DFT results

- t-phase ZrO₂ (P42/nmc) with 6.25% Ga (cation-site basis) and 1.56% compensating O vacancies (O-site basis), lattice-matched to the polar phase's (001) plane under -1% biaxial strain, own minimum-energy orientation, cation disorder from a single Zr₃₀Ga₂O₆₃ SQS: LDA (remark: not checked against measurements) calculated E_gap (counting any defect levels) 3.97 eV
- single Si adatom on uncoated GaN(101̄0): r2SCAN+rVV10 (remark: the adatom is metastable, as it's lower once it enters or rearranges the surface) nearest-neighbour distance to N at the preferred adsorption site 1.72 angstrom, zad − z_top(clean) at the lowest-energy site 1.69 angstrom, Bader charge at the lowest-energy site 1.05 e, Hirshfeld spin moment (absolute value) of the adsorbed atom at its global-minimum adsorption site 0.00 μB
- the reaction CH3C(C)CH2* + O* → CH3C(C)CH* + OH* on Ru(0001): harmonic transition-state theory on RPBE//rev-vdW-DF2 log₁₀(k1/s⁻¹), forward step, per site with θ = 1 for each adsorbed reactant, T = 200 °C -1.6, log₁₀(k1/s⁻¹), forward step, per site with θ = 1 for each adsorbed reactant, T = 300 °C 1.0, log₁₀(k1/s⁻¹), forward step, per site with θ = 1 for each adsorbed reactant, T = 400 °C 2.9, log10 of the backward rate constant in site⁻¹ s⁻¹ at 300 °C and unit coverages 4.3
- gaseous InCl2⁺, singlet, cation of: indium dichloride: ωB97X-D3(BJ) net atomic charge of indium in the Hirshfeld scheme 1.02 e, Hirshfeld (stockholder) charge of each Cl atom -0.01 e
- TiO₂(101) (anatase, clean surface), ordered monolayer of the carboxylic acid C7H6O2 (R-COOH → RCOO* + H*, R = phenyl, H* on a surface anion): r2SCAN+rVV10 on rev-vdW-DF2 geometries (remark: not checked against measurements; a small difference, which magnifies errors; at one density or more, protons moved, so the layer isn't quite the equation's product) reaction energy ΔEr per molecule inserted into the monolayer (from 3.45 to 5.17 molecules/nm², negative if downhill) -1.0 eV
- dried amorphous SiO2, with strained, exposed Si and 1.4 free OH per nm², C atom (in C4H10N; bonded to 2 H, N and C; one of 2 alike) of reacted SiH2(NEt2)2 (split into C4H12NSi (on O) and C4H10N (on Si)), coverage 0.69 per nm²: HSE06 ΔSCF on r2SCAN+rVV10 geometries (remark: its lab check passed, but had no case like this; one small patch, and a learned potential made the glass; the surface is metastable, as it has a lower form; other products may be lower) C 1s core-electron binding energy (CEBE) from the adsorbate-free substrate's vacuum level on a scale anchored to one measured line 291.25 eV
- baddeleyite-type hafnia, Ag-on-Hf substitution, μ_tot(q = 0) = 1 μB, μ_tot(q = -1) = 0 μB: r2SCAN + one-dimensional multiphonon theory with HSE06 coupling (remark: one charge is never the lowest (negative U); the host also self-traps holes; from an extrapolated curve; other routes probably dominate; such values missed their lab check badly, and real capture can be far faster) direct multiphonon hole capture cross-section at 300 K, charge state -1 5.5e-16 cm²
- gaseous AlMe(tBu)⁻, singlet, anion of: (tert-butyl)(methyl)aluminium: ωB97X-D3(BJ) net atomic charge of aluminum in the Hirshfeld scheme -0.16 e, Hirshfeld charge on the CH₃ ligand -0.37 e, net Hirshfeld charge on the tert-butyl fragment -0.47 e
- SiOCN (amorphous, 11 at% H, model formula Si₄₀O₄₀N₁₈C₁₀H₁₄), reaction Si-C + NH3 → Si-NH2 + H-C of one molecule with one Si-C bond, at one 1.89 Å bond picked for a low transition state, with the attacked Si bonded to 2 O, 1 N and 1 C, and the leaving C to 2 H and 2 Si at angles of 101°, 111° and 118° to the bond: r2SCAN on r2SCAN+rVV10 geometries (remark: barely checked against measurements; the glass is a bond-switching model; probably about 0.2 eV too low, to judge by coupled cluster on molecules) TS energy (relative to the isolated molecule and bare glass) 1.34 eV, activation barrier ΔE‡ referenced to the molecule's most stable precursor state at the bond 1.27 eV
- (101̄0)-oriented AlN functionalized with a single NH₂ at every surface Al site and a single H at every surface N site, reaction N-AlMe(OiPr)* + NH2 → N-AlMe(OCMe2)* + NH3 (hydrogen abstraction by a radical; following N-H* + AlMe2(OiPr) → N-AlMe(OiPr)* + CH4; the grafted Al is bonded to one N and one NH2 of the surface), periodic cell with a 0.93 nm² cross section: r2SCAN+rVV10 calculated thin-slab band gap including surface states before the reaction 4.17 eV, calculated post-reaction bandgap of the thin slab with surface states included and any volatile product desorbed 2.20 eV
- zinc blende AlN co-doped with 12.5% Be and 12.5% Si on the cation sites, fully relaxed, single Al₃₆Be₆Si₆N₄₈ SQS: PBEsol (remark: not checked against measurements) unit-cell parameter a 4.304 angstrom
- gaseous MoCp2Br2, name: dibromobis(cyclopentadienyl)molybdenum: binary-encounter-Bethe (BEB) theory on Hartree-Fock orbitals with an ωB97M-V threshold (remark: not checked against measurements; Hartree-Fock's electronic state may differ from DFT's) total electron impact ionisation cross-section at 50 eV 33.5 Å², total electron impact ionisation cross-section at 70 eV 34.7 Å², total electron impact ionisation cross-section at 100 eV 33.3 Å², total electron impact ionisation cross-section at 200 eV 25.9 Å², total electron impact ionisation cross-section at 500 eV 15.0 Å², total electron impact ionisation cross-section at 1000 eV 9.03 Å²
- Si(100)(2×1) with 0.5 ML OH and 0.5 ML H paired on each dimer, with OH confined to one side of the row, surface Si atom (bonded to 3 Si, and to F of the adsorbate; 2.8 Å below the adsorbate-free surface's top heavy atom; one of 2 alike) beside reacted ClF3 (split into Cl (on Si) and 3 × F (on Si)), coverage 0.85 × 10¹⁴ cm⁻²: HSE06 ΔSCF on r2SCAN+rVV10 geometries (remark: other products may be lower) Si 2p3/2 core-electron binding energy (CEBE) from the adsorbate-free substrate's vacuum level on a scale anchored to one measured line 104.66 eV, ΔBE(Si 2p3/2) vs. the substrate peak 0.98 eV
- InGaZnO₄ in a low-density amorphous state at 5.24 g/cm³, O atom (bonded to 4 In at 2.14 to 2.31 Å), pristine, quenched model 6: LAK on r2SCAN geometries (remark: such values missed their lab check; a learned potential made the glass) ¹⁷O quadrupolar coupling constant C_Q 2.90 MHz
- Zn-doped wurtzite BeO with Zn on 4.17% of cation sites, zero stress, single Be₄₆Zn₂O₄₈ SQS, monodomain state: HSE06 (remark: not checked against measurements) piezoelectric strain constant d33 0.8 pm/V, piezoelectric strain constant d31 -0.5 pm/V, piezoelectric strain constant d15 -0.4 pm/V, piezoelectric strain coefficient d33,f of a laterally clamped film, along c 0.63 pm/V
- gas-phase ligand exchange Rh(cod)Cp + AlCl3 → Rh(cod)Cl + AlCpCl2, cod: 1,5-cyclooctadiene: ωB97X-D3(BJ) Rh–C bond distance (reacting bond, first reactant) 2.22 angstrom, Mayer bond order of the reacting Rh-C bond in the first reactant 1.81, q_Hirshfeld(Rh) in the first reactant 0.35 e, reacting Al-Cl bond distance in reactant 2 2.07 angstrom, Mayer bond order in reactant 2 of the Al–Cl bond involved in the reaction 1.27, Al Hirshfeld charge (reactant 2) 0.54 e
- aqueous cleavage of the Zn-O bond of Zn(OH)(H2O)2-OIn(OH)2(H2O) (a cluster model of an oxide of In, Ga, Zn or Sn, such as IGZO or ITO) by acid hydrolysis with H3O⁺, with 3 extra water molecules treated explicitly, 1 mol L⁻¹ etchant, via hydrolysis: ωB97M-V/C-PCM//B3LYP-D4 (remark: this method missed its lab check; the metal has fewer neighbors than in many solids, so may react far more easily than its film; the metal may hold too few waters; ωB97M-V's barriers on metals are below measured ones; forms with a further bridge, which can be much lower, were left out) ΔG‡ at 25 °C (maximum rise in G from the reactants or any prior minimum) 34.3 kJ/mol, log10 of the per-bond transition state theory rate in s⁻¹ at 25 °C in 1 M etchant 6.8
- MoOCl₃ on Si-terminated Mo₅Si₃(110): rev-vdW-DF2 (remark: this method missed its lab check on binding energies; a bond is so stretched that an adsorbate may be little more than its pieces) adsorption Gibbs free energy ΔG_ads(T, p) at T = 200 °C and p = 10 Pa, harmonic approximation -1.85 eV, adsorption Gibbs free energy ΔG_ads(T, p) at T = 300 °C and p = 10 Pa, harmonic approximation -1.53 eV, adsorption Gibbs free energy ΔG_ads(T, p) at T = 400 °C and p = 10 Pa, harmonic approximation -1.22 eV
- aqueous-phase HF₂⁻ attack cleaving the Si–O linkage of a Si(OH)₃-OAs(OH)₂ cluster representing arsenic-doped oxide, explicit solvation by 3 further H2O, 1 mol dm⁻³ etchant, by an associative mechanism: ωB97M-V/SMD//B3LYP-D4 (remark: this method missed its lab check) ΔE‡_elec(gas) contribution to ΔG‡ (25 °C) -109.0 kJ/mol, implicit solvation contribution to the free energy barrier at 25 °C 89.2 kJ/mol, zero-point component ΔE_ZPE of the Gibbs activation energy at 25 °C 11.9 kJ/mol, thermal enthalpy correction to ΔG‡ (excluding ZPE) at 25 °C -4.3 kJ/mol, contribution of the entropy of activation to ΔG‡ at 25 °C (−TΔS‡) 64.4 kJ/mol
- gas-phase reaction ScEtCl2 → ScCl2 + Et: CCSD(T)//PBE0-D3(BJ) (remark: not checked against measurements) bond-breaking enthalpy at 298 K 289.4 kJ/mol
- amorphous Al2O3 with 7.2 OH per nm², inhibitor layer of butanoic acid (bound by nPrCOOH + OH* → C4H7O2* + H2O), 1.11 nm² cell, 0.9 molecules per nm²: r2SCAN+rVV10 (remark: one patch of a glass that a learned potential made; the slab has a lower form) covered area fraction (van der Waals spheres) 0.25, maximum opening diameter 8.4 angstrom, average layer height above the surface, taken at the molecules' uppermost atoms 2.8 angstrom
- otherwise clean Si(001)-2×1 with one Sb atom substituted at the nearest equivalent top-layer site that is not bonded to the site, reaction Cl* + H* → HCl(g) (recombinative desorption) at the two atoms of one dimer (Si-Cl and Si-H), 2.36 nm² slab cell: transition-state theory on rev-vdW-DF2//r2SCAN+rVV10 (remark: r2SCAN+rVV10 missed its lab check on barriers; the products lie above the transition state; the saddle may be that of another motion) log10 of the rate constant in s⁻¹ at 400 °C -3.7, log10 of the rate constant in s⁻¹ at 600 °C 0.5, log10 of the rate constant in s⁻¹ at 800 °C 3.2, log10 of the rate constant in s⁻¹ at 1000 °C 5.0
- amorphous In-Ga-Zn oxide (In:Ga:Zn = 4:2:3), Zn atom (neighbours O at 1.99, 2.00, 2.04 and 2.06 Å; nearest metal Zn at 3.05 Å; 3.54 Å from the defect) at interstitial H (charge +1; as a hydroxyl; nearest metals Zn at 2.5 Å, In at 2.6 Å, Ga at 2.6 Å, In at 3.3 Å and Ga at 3.4 Å): HSE06 on r2SCAN geometries (remark: such values missed their lab check; a learned potential made the glass; includes a lasting rearrangement of the glass) electric quadrupole interaction constant C_Q(⁶⁷Zn) 35.8 MHz, electric field gradient asymmetry parameter 0.23
- gas-phase ligand exchange Pt(MeCp)(CH3)3 + SiH2Cl2 → Pt(MeCp)(CH3)2Cl + SiH2ClCH3: PBE0-D3(BJ)//ωB97X-D3(BJ) (remark: not checked against measurements; part of the path wasn't followed, so the barrier may be higher) enthalpy barrier at 298 K with respect to the free reactants on the singlet potential energy surface 154.0 kJ/mol
- single B dopant replacing a host atom 0.7 Å under the Mo(111) surface: r2SCAN+rVV10 on rescaled rev-vdW-DF2 geometries (remark: the same calculation in rev-vdW-DF2 missed its lab check on pure metals) substitution energy of B for Mo (B referenced to gas-phase BH₃ minus 3/2 H₂, Mo to solid Mo) -0.57 eV, E_seg (vs. equivalent site 5.2 Å deep, negative when this site is preferred) -1.98 eV
- AlH₂(SH) → AlH₂ + SH (gas phase): PBE0-D3(BJ)//ωB97X-D3(BJ) (remark: not checked against measurements) dissociation energy at 0 K 4.01 eV
- h-BN-like Al₀.₆₇Sc₀.₃₃N with 16.7% B substitution on the cation sublattice, layers constrained to be planar, epitaxially strained to the (0001) plane of the wurtzite phase at -2% biaxial strain, single Al₂₄Sc₁₆B₈N₄₈ SQS: r2SCAN+rVV10 unit-cell volume per cation site 21.04 Å3, lattice constant ratio (c/a) 1.549, mean in-plane stress (tensile positive) -14.2 GPa
- cyclo[CH2CH2CH2CHCH] adsorbed on Si-terminated TaSi2(10-12): rev-vdW-DF2 closest C(ads)–Si(surf) contact 1.92 angstrom, closest C(ads)–Ta(surf) contact 2.77 angstrom, closest H(ads)–Ta(surf) contact 2.13 angstrom, max. C-C bond length (adsorbate) 1.56 angstrom, C–H bond length in the adsorbate 1.15 angstrom
- CuAu-ordered GaAlAs2 (P-4m2), Au on Ga's site, an ordered alloy: G0W0 from r2SCAN + r2SCAN relaxation energies (remark: spin-orbit coupling matters here, and is left out; less sure for a partly filled d or f shell; not converged with the cell's size; not checked against measurements) (−1/−2) level relative to the valence band maximum 1.08 eV
- surface reaction TaNCl₃(ads) → TaCl₃(ads) + N(ads) on ε-TaN(101̄1) with N termination: optB88-vdW//rev-vdW-DF2 (remark: this method puts whole depositions too far uphill) reaction energy relative to isolated adsorbed species, without coadsorbate interactions 0.89 eV
- Rh_4 cluster on monolayer WS₂, prior to any reaction with the substrate: PBEsol (remark: the same calculation in r2SCAN+rVV10 missed its lab check) energy of the heaped or upright form less the flat-lying form -0.21 eV
- gallium(III) arsenide (GaAs), P-on-Ga substitution, charge +1, spin 1/2, about C3v symmetry, nucleus: As with 4 Ga at 2.45 Å, 7.99 Å from the atom with the most spin, mean of 6 alike: r2SCAN on HSE06 geometries (remark: rough, as it's sensitive to the k-mesh) ⁷⁵As nuclear quadrupole coupling constant 5.53 MHz